DFT results

Calculations on the reaction OH* + aniline → NHPh* + H2O (surface group's replacement) on hydroxylated bixbyite Y2O3(111) (3.1 bridging OH nm⁻²) (1.94 nm² slab cell) with HSE06-D3(BJ)//r2SCAN+rVV10 (remark: not checked against measurements; a higher saddle may lie on the way; the path ends above the lowest product, and the step's own rise may be far lower; the product isn't quite the equation's) yield an Ea,overall incl. desorption (largest energy increase from any state to a later one) of 2.11 eV.

With ωB97M-V//r2SCAN+rVV10, we obtain for the ligand transfer F* + Si(CH3)3(NMe2) → NMe2* + SiF(CH3)3, which hands NMe2 to the added Al atom (originally bonded to 5 F) on AlF3/α-AlF3(01-12) with one AlF3 unit added (lateral cell area of 1.92 nm²) (remark: r2SCAN+rVV10 missed its lab check on barriers; the product has a lower form) an Ea,overall (largest rise from any state to a later one, incl. desorption) of 2.41 eV.

Calculations on the ligand transfer F* + Al(C2H5)3 → C2H5* + AlF(C2H5)2, which hands C2H5 to a top Hf atom (originally bonded to 6 F) on glassy HfF4 (lateral cell area of 1.39 nm²) with RPBE//r2SCAN+rVV10 (remark: r2SCAN+rVV10 missed its lab check on barriers; a higher saddle may lie on the way; a lower path may exist; a more strongly bound state lies off this path; one site of one small amorphous model) yield an Ea,overall (largest rise from any state to a later one, incl. desorption) of 0.59 eV.

With r2SCAN+rVV10 on rescaled rev-vdW-DF2 geometries, we obtain for outward diffusion of N at the Si-terminated MnP-type RhSi(011) surface (axes b < a < c, the most weakly bound atom of an adsorbed layer of 5.1 N atoms/nm² (4 per cell), with the others left on the surface, from its most stable site up to 2.15 Å deep to that on the surface) (remark: not checked against measurements; the saddle leads to a state with another adatom moved) an overall activation energy (no ZPE) of 1.16 eV.

Calculations on diffusion of subsurface B toward the Si/Ti-terminated Ti5Si3(0001) surface (B areal density 2.1 nm⁻², from the energetically preferred site 2.15–4.3 Å below the surface to that in the top 2.15 Å) with RPBE on rescaled rev-vdW-DF2 geometries (remark: not checked against measurements) yield an overall activation energy (no ZPE) of 3.09 eV.

With rev-vdW-DF2, we obtain for outward diffusion of N at the Si-terminated tetragonal WSi2(112) surface (the most weakly bound atom of an adsorbed layer of 9.7 N atoms/nm² (8 per cell), with the others left on the surface, from its most stable site up to 2.15 Å deep to that on the surface) (remark: not checked against measurements; the layer reconstructs the surface, and other reconstructions may be lower; the highest saddle may be that of a move along the surface) an overall activation energy (no ZPE) of 1.15 eV, a ΔZPE‡ of -0.05 eV and a pre-exp. factor (300 °C) of 1.2e+13 s⁻¹.

With rev-vdW-DF2//r2SCAN+rVV10, we obtain for the reaction O-AlMeCl* + OH → O-AlCl(CH2)* + H2O (hydrogen abstraction by a radical; following O-H* + AlMe2Cl → O-AlMeCl* + CH4; the grafted Al is bonded to one O and one OH of the surface) on α-cristobalite SiO2(101) surface with 4.9 single silanol groups/nm² (periodic cell with a 1.63 nm² cross section) (remark: not checked against measurements; no saddle was found) an overall ΔE‡ including the desorption step (greatest rise from any state to any that follows it) of 0.36 eV.

Calculations on the reaction Si-H* + SiH2(NMe2)2 → Si-SiH2(NMe2)* + HNMe2 (ligand exchange on a hydrogen-ended surface) on Si(100)-(2×1), with one H on each dimer atom (1.18 nm² cell) with HSE06-D3(BJ)//r2SCAN+rVV10 (remark: not checked against measurements; a higher saddle may lie on the way; includes a rearrangement after desorption) yield an overall ΔE‡ including the desorption step (greatest rise from any state to any that follows it) of 0.90 eV.

With r2SCAN+rVV10, we obtain for the etch step (*N)2(*NH)SiH + HF(g) + H2O(g) → (*N)(*NH)SiHF + *NH + H2O(g) (HF breaking the Si-N back bond (to *N), with H2O as the proton's relay) on Si-H/NH-terminated β-Si3N4(0001) at 6.0 and 6.0 nm⁻² respectively (periodic slab with a lateral area of 1.50 nm²) (remark: this method missed its lab check on barriers; a better way to the gas may need less) an effective activation energy Ea,eff (largest rise from any state to any subsequent state, desorption included) of 0.96 eV.

Calculations on bulkward diffusion of B at δ-Ni2Si(100) (Ni termination) (b < a < c setting, 1.9 B/nm², from the most stable surface site to the most stable site within 2.15 Å of the surface) with RPBE on rescaled rev-vdW-DF2 geometries (remark: not checked against measurements) yield an overall activation energy (no ZPE) of 0.64 eV.

With rev-vdW-DF2, we obtain for outward H diffusion at Ru(10-11) (least tightly bound of 10 adsorbed H per cell (15.1 per nm²), returning to its most stable surface site from its most stable site up to 2.15 Å below, with the others kept on the surface) (remark: not checked against measurements; the saddle leads to a state with another adatom moved) an overall activation energy (no ZPE) of 0.45 eV, a ΔZPE‡ of 0.05 eV and a pre-exp. factor (300 °C) of 9.4e+12 s⁻¹.

With ωB97M-V//r2SCAN+rVV10, we obtain for the reaction O-H* + Cu(dmap)2 → O-Cu(dmap)* + Hdmap (first ligand exchange; dmap = 1-dimethylamino-2-propoxo) on hydroxylated monoclinic HfO2(-111), with 2.3 terminal OH and 2.3 bridging OH per nm² (1.31 nm² cell) (remark: r2SCAN+rVV10 missed its lab check on barriers; the path ends above the lowest product, and the step's own rise may be far lower) an Ea,overall incl. desorption (largest energy increase from any state to a later one) of 2.32 eV.

Calculations on inward migration of sulfur at the stepped (211) surface of rhodium (1.4 S atoms per nm², from the lowest-energy adsorption site to the lowest-energy subsurface site at depth ≤ 2.15 Å) with rev-vdW-DF2 (remark: not checked against measurements; the saddle leads to a state with a displaced host atom) yield an overall activation energy (no ZPE) of 2.92 eV.

Calculations on inward diffusion of C at the Si-terminated C49-TiSi2(021) surface (axes a < c < b, 1.2 C atoms/nm², from its most stable site on the surface to that up to 2.37 Å deep) with r2SCAN+rVV10 on rescaled rev-vdW-DF2 geometries (remark: not checked against measurements; the real surface would probably be partly covered by its own adatoms) yield an overall activation energy (no ZPE) of 1.79 eV.

With rev-vdW-DF2//r2SCAN+rVV10, we obtain for the reaction O-H* + O-Hf(NMe2)3* → (O)2Hf(NMe2)2* + HNMe2 (later ligand exchange; following O-H* + Hf(NMe2)4 → O-Hf(NMe2)3* + HNMe2; the grafted Hf is bonded to one O and one OH of the surface) on amorphous Ta2O5 with 4.7 OH/nm² (1.27 nm² slab cell) (remark: r2SCAN+rVV10 missed its lab check on barriers; one patch of a glass that a learned potential made; the path ends above the lowest product, and the step's own rise may be far lower; the starting surface has a lower form) an Ea,overall incl. desorption (largest energy increase from any state to a later one) of 1.62 eV.

With RPBE//r2SCAN+rVV10, we obtain for the ligand transfer F* + Al(C2H5)3 → C2H5* + AlF(C2H5)2, which hands C2H5 to a top Al atom (originally bonded to 4 F and 2 O) on glassy AlOF (lateral cell area of 1.39 nm²) (remark: r2SCAN+rVV10 missed its lab check on barriers; a higher saddle may lie on the way; a lower path may exist; a more strongly bound state lies off this path; one site of one small amorphous model; the saddle may be that of another motion; the starting site has a lower form) an Ea,overall (largest rise from any state to a later one, incl. desorption) of 1.85 eV.